rev-vdW-DF2 predicts that an ultrathin sheet of TiCrTe4 [C2/m, monoclinic] (2-layer slab) (remark: doubtful) has a spin polarization around the Fermi energy of 29.07 %.
GGA-PBEsol predicts that a (110)-oriented L21 Ru2FeSi surface (6.3 Å thick film) has a magnetic moment per atom of 0.8 μB per atom.
Measurements on bulk InN (zincblende, F-43m) find a band gap of 0.61 eV (direct). revPBE+D3(BJ) predicts that the (110) surface of InN [F-43m] (7.1 Å film) has a calculated Eg (direct) of 0.732 eV.
GGA-PBEsol gives ordered Al0.6In0.2Ga0.2P0.6As0.4 [Pm, monoclinic] a calculated E_gap of 0.9 eV.
PBE+D3(BJ) predicts that a sheet of alpha-V2O5 [Pmmn] (1 layer) has a cleaving energy of 0.4 J m⁻².
GGA-PBEsol gives Al6AsP2Sb3 [Cm, monoclinic] a V/N of 25 Å3/atom.
GGA-PBEsol gives ordered Na0.25Li0.75I [Pm-3m, cubic] (remark: doubtful) a harmonic mean of the directional hole effective masses of 0.668 m₀.
revPBE predicts that a (010)-oriented Si2GeN4 surface [P21/m, monoclinic] (5.9 Å thick film) has a valence band maximum below the vacuum level of 5.8 eV.
When SrRuO3 (perovskite, Pnma) is measured, the ordered moment is 1.4 μB (for Ru, neutron diffraction). HSE06 predicts that SrRuO3 [Imma, orthorhombic] has a maximum site-projected spin moment of 1.144 μ_B.
PBEsol+D3 predicts that B-site Si in GaAl2BP4 [Pmm2, orthorhombic] (1 of 4 replaced) (remark: doubtful: it includes the strain energy of another functional's geometry) has an energy of substitution of -0.7 eV.
SevenNet-l3i5 (machine-learned potential) predicts that Ti2CuAl [Pmmm, orthorhombic] has an enthalpy of formation of -0.3 eV atom⁻¹.
LDA gives TaNiAl2 [I-4m2, tetragonal] an elastic modulus C13 of 131.8 GPa, an elastic modulus C33 of 230.2 GPa and an elastic modulus C44 of 57.55 GPa.